MgHgZn2Se4 in P-4m2, -3% biaxial strain in the (001) plane | r²SCAN+SOC | volume 24.5 Å³/atom
OsHBr₆ in C2/m, at a pressure of 2 GPa | mBEEF | net magnetic moment 0.00 μB/atom
InAl₅As₃Sb₃ in P3m1 | r2SCAN | calculated band gap 0.79 eV
Sr2AuAg in P4/mmm | PBEsol | elastic Debye temperature 179.1 K
IrCu₃ in P6̄m2 | HSE06 | volume 12.7 Å³/atom
MgZrIrCo in F4̄3m | MACE-MPA-0 (machine-learned potential) | bulk modulus 141 GPa
TiGeO₄ in Cmmm | PBEsol (remark: without LO-TO splitting) | highest zone-center phonon frequency 800 cm-1
zinc-blende beryllium selenide in F4̄3m, (110) biaxial strain, ε = -1.6% | GFN1-xTB (tight binding) | energy relative to the unstrained cell 6.007 meV/atom | mean in-plane stress, positive in tension -3.633 GPa
MgCd₅S₆ in Cm | HSE06 | density 4.312 g/cm³ | mean distance to the nearest neighbour 2.508 Å | lattice constant a 7.161 Å | lattice constant b 12.40 Å | lattice constant c 7.161 Å | β of the conventional cell 109.5 °
Ga₃PSb₂ in P3m1, strained +4.5% in shear between [0001] and [112̄0] | r2SCAN (remark: without LO-TO splitting) | highest zone-center phonon frequency 345 cm-1
Sr₃Ga₂Se₆ in I4/mmm | HISS | volume 27.3 Å³/atom
BeZnSeTe in R3m | PBE0 | volume 22.6 Å³/atom
Pd₅CdSe in P4/mmm, in the unit cell of Pd₅InSe | r2SCAN | calculated band gap 0.00 eV
SrZn₂F₆ in C2/m | PBEsol (remark: without LO-TO splitting) | highest zone-center phonon frequency 457 cm-1
AuGaSn in F4̄3m, in the unit cell of NiGaSn | r2SCAN | density of states within about 0.2 eV of the Fermi level 0.227 states/eV per atom | mean Fermi velocity 11.49 10⁵ m/s | Drude plasma energy (mean over directions) 6.995 eV | resistivity times mean free path, ρλ (mean over directions) 12.69 10⁻¹⁶ Ω m²
orthorhombic ruthenium diboride, strained +0.75% in shear between [001] and [100] | PBEsol (remark: without LO-TO splitting) | highest zone-center phonon frequency 836 cm-1
Ti₂Sn₂Te₃SSe₄ in P1 | r2SCAN | volume 33.1 Å³/atom
ScTi₅Ru₂Al₄ in I4mm | SevenNet-0 (machine-learned potential) | shear modulus (Hill average) 22.12 GPa | Young's modulus (Hill average) 62.16 GPa | highest zone-centre vibration of the computed cell 259.0 cm⁻¹ | energy of mixing from Sc3RuAl2 and Ti3RuAl2 in the P4/mmm structure -3.228 meV/atom | Poisson's ratio (Hill average) 0.405 | longitudinal speed of sound in a polycrystal 5.223 km/s
NbRu₂In in Fm3̄m | RPA@r²SCAN | formation energy -0.36 eV/atom
In2BP3 in I-4m2, +1.5% uniaxial strain along [001] | SOGGA | energy relative to the unstrained cell 1.496 meV/atom | uniaxial stress, positive in tension 1.675 GPa
Fe₂BiSbO₈ in Immm | SevenNet-l3i5 (machine-learned potential) (remark: not the ground state) | elastic Debye temperature 466.7 K
Ti₂W₃CN₄ in P3m1 | r2SCAN | phonon-limited resistivity at 300 K 42.7 μΩ cm
half-Heusler TiPtGe, ε_[001] = +2%, uniaxial | WC | energy relative to the unstrained cell 2.347 meV/atom | uniaxial stress, positive in tension 2.133 GPa
Bi₂VSbO₈ in I4̄, at a pressure of 20 GPa | PBEsol | calculated smallest direct gap 1.903 eV
BaCaMg in I4mm | HSE06 | volume 43.0 Å³/atom
strontium aluminosilicate in P3̄ | HSE06 | formation energy -3.14 eV/atom
MgSnHg₂S₄ in Cm | r2SCAN | formation energy -0.57 eV/atom
TaWGe2Si2 in Cmmm | PET-OMAD-S (machine-learned potential) (remark: without LO-TO splitting) | highest zone-center phonon frequency 351 cm-1
KLiZn3O4 in Cm | r2SCAN | lattice constant a 11.51 Å | lattice constant b 3.314 Å | lattice constant c 8.098 Å | density 4.613 g/cm³ | mean distance to the nearest neighbour 2.024 Å | β of the conventional cell 134.5 °
ScMnNiPt in F-43m, on the lattice of ScMnRhPt | HISS | lowest optical phonon at the zone centre (negative if imaginary) 147.2 cm⁻¹
zinc tin nitride in R3̄m | PBEsol | volume 11.2 Å³/atom
AlGa3Se8 in P1 | r²SCAN+D4 | hole mass (harmonic mean over directions) 2.178 m_e